Computed values

1. LiMnF3 [R3c, no. 161]: GGA-PBE density ρ 3.42 g/cm3, E_hull (compound itself excluded from the hull) 14 meV atom⁻¹, cohesive energy per atom 4.36 eV/atom
2. Na4NiPtP4 [C2/m, no. 12]: r²SCAN density ρ 3.87 g/cm3, cohesive energy per atom 3.37 eV/atom
3. UON [F-43m, no. 216]: r²SCAN density ρ 11.74 g/cm3, E_hull (compound itself excluded from the hull) 27 meV atom⁻¹, cohesive energy per atom 6.96 eV/atom
4. LiBF4 [Cc, no. 9]: r²SCAN density ρ 1.74 g/cm3, E_hull (compound itself excluded from the hull) 9 meV atom⁻¹, cohesive energy per atom 5.04 eV/atom [experiment: LiBF4 (P3121): density 1.967 g/cm³]
5. BeTiN2 [P3m1, no. 156]: r²SCAN+rVV10 density ρ 4.01 g/cm3, cohesive energy per atom 6.09 eV/atom
6. KAgO2 [Cmcm, no. 63]: r²SCAN density ρ 3.95 g/cm3, E_hull (compound itself excluded from the hull) 9 meV atom⁻¹
7. CuBe3GaTe5 [P1, no. 1]: r²SCAN density ρ 5.43 g/cm3, E_hull (compound itself excluded from the hull) 17 meV atom⁻¹, cohesive energy per atom 3.35 eV/atom
8. CoPtI6 [C2, no. 5]: r²SCAN+U+rVV10 density ρ 6.18 g/cm3
9. Ca2Fe3O8 [C2, no. 5]: r²SCAN density ρ 4.17 g/cm3, E_hull (compound itself excluded from the hull) 19 meV atom⁻¹, cohesive energy per atom 5.20 eV/atom
10. Hf2ZrS [R3m, no. 160]: r²SCAN density ρ 9.73 g/cm3, E_hull (compound itself excluded from the hull) 143 meV atom⁻¹, cohesive energy per atom 6.13 eV/atom, D(EF) 0.63 per eV per atom
11. Ca2PtZn [Amm2]: r²SCAN density ρ 5.81 g/cm3, E_hull (compound itself excluded from the hull) 11 meV atom⁻¹, cohesive energy per atom 3.53 eV/atom, D(EF) 0.51 per eV per atom
12. Th3Ni4Sb4 [I-42m, no. 121]: r²SCAN density ρ 8.75 g/cm3, E_hull (compound itself excluded from the hull) 231 meV atom⁻¹, cohesive energy per atom 4.91 eV/atom
13. MgMnAs [P4/nmm]: r²SCAN density ρ 4.93 g/cm3, cohesive energy per atom 3.09 eV/atom, D(EF) 0.44 per eV per atom
14. NaMnN2 [I-42d, no. 122]: r²SCAN density ρ 3.46 g/cm3, E_hull (compound itself excluded from the hull) 98 meV atom⁻¹, cohesive energy per atom 3.77 eV/atom, D(EF) 0.23 per eV per atom
15. Ni2ZnGe [Fm-3m]: GGA-PBE density ρ 8.62 g/cm3, E_hull (compound itself excluded from the hull) 53 meV atom⁻¹, cohesive energy per atom 3.81 eV/atom, D(EF) 0.52 per eV per atom
16. Na2BrCl3 [R-3m, no. 166]: r²SCAN density ρ 2.42 g/cm3, E_hull (compound itself excluded from the hull) 19 meV atom⁻¹, cohesive energy per atom 2.64 eV/atom
17. FeRuSbO6 [P4_2nm, no. 102]: r²SCAN+U density ρ 6.32 g/cm3, E_hull (compound itself excluded from the hull) 12 meV atom⁻¹
18. V9As [R-3m, no. 166]: GGA-PBEsol density ρ 6.85 g/cm3, D(EF) 1.18 per eV per atom
19. B5CN [C2]: r²SCAN density ρ 2.72 g/cm3, E_hull (compound itself excluded from the hull) 137 meV atom⁻¹, cohesive energy per atom 6.54 eV/atom
20. GeP [F-43m, no. 216]: r²SCAN+rVV10 density ρ 3.90 g/cm3, E_hull (compound itself excluded from the hull) 354 meV atom⁻¹, cohesive energy per atom 3.47 eV/atom, D(EF) 1.00 per eV per atom [experiment: GeP (tetragonal high-pressure phase (distorted NaCl), quenched, I4mm): density 4.9 g/cm³ (X-ray density)]
21. CaZrTeO6 [P321, no. 150]: r²SCAN density ρ 5.11 g/cm3, E_hull (compound itself excluded from the hull) 33 meV atom⁻¹, cohesive energy per atom 5.53 eV/atom
22. LuRe2 [P63/mmc]: r²SCAN density ρ 16.92 g/cm3, cohesive energy per atom 6.82 eV/atom, D(EF) 0.68 per eV per atom
23. MnWBr5 [C2/m, no. 12]: r²SCAN+U+rVV10 density ρ 5.04 g/cm3, E_hull (compound itself excluded from the hull) 55 meV atom⁻¹
24. LaFeIrSi2 [I-4m2, no. 119]: r²SCAN density ρ 8.53 g/cm3, E_hull (compound itself excluded from the hull) 28 meV atom⁻¹, cohesive energy per atom 5.81 eV/atom, D(EF) 0.60 per eV per atom